DFT results

With rMS-RPBEl, we obtain for the (101̄1) SrMg₂P₂O₈ surface (P3̄) (film thickness 3.9 Å) an ionization energy of 6.38 eV.

With DFT-r2SCAN, we obtain for V₂W (C2/m) a Debye temperature (elastic) of 355.4 K.